Calculated properties

With DFT (LDA), we obtain for AuAg (No. 59) an enthalpy of formation of -0.04 eV/atom. Experiment gives Ag0.5Au0.5 (alloy, Fm-3m) a formation enthalpy of -0.95 kcal/mol (solid solution).
Calculations on Ca₂BiInS₅ (No. 36) with DFT (r2SCAN) yield an enthalpy of formation of -1.37 eV/atom.
Calculations on Hg₂Mg₃S₂Te₃ (No. 44) with DFT-PBEsol yield an enthalpy of formation of -0.70 eV/atom.
With DFT (r2SCAN), we obtain for Ga₃AlN₃Sb (No. 8) an enthalpy of formation of -0.26 eV/atom.
Calculations on Ba₃Tl₂O₅Se (No. 123) with LAK (remark: doubtful: it includes the strain energy of another functional's geometry) yield an enthalpy of formation of -1.84 eV/atom.
With DFT (r2SCAN), we obtain for Nb₂Ru₃In (No. 123) an enthalpy of formation of -0.30 eV/atom.
With r²SCAN+SOC, we obtain for Ag₄Si (No. 65) an enthalpy of formation of 0.16 eV/atom.
Calculations on Ca₂AlSn₃Ge₄ (No. 8) with DFT (r2SCAN) yield an enthalpy of formation of -0.23 eV/atom.
With hybrid DFT (HSE06), we obtain for Ni2AuCd (P4/mmm) an enthalpy of formation of 0.08 eV/atom.
With PET-MAD-S 1.6 (machine-learned potential), we obtain for Ag₄SiGeS₆ (No. 8) an enthalpy of formation of -0.38 eV/atom.
With vdW-DF3-opt2, we obtain for CsAg₂RhCl₆ (No. 148) an enthalpy of formation of -0.98 eV/atom.
With DFT-PBEsol, we obtain for Be₃Zn₂Se₅ (No. 160) an enthalpy of formation of -0.71 eV/atom.
With OFR2, we obtain for HfZrCo₂Zn (No. 44) an enthalpy of formation of -0.36 eV/atom.
Calculations on ordered Sn₀.₂₅Ge₀.₁₂₅Si₀.₆₂₅ (No. 156) with WC (remark: doubtful: it includes the strain energy of another functional's geometry) yield an enthalpy of formation of 0.14 eV/atom.
Calculations on InAl3P3Sb (P3m1) with DFT-PBEsol yield an enthalpy of formation of -0.31 eV/atom.
Calculations on Hf5Cr (Cmmm) with DFT-PBEsol yield an enthalpy of formation of 0.10 eV/atom.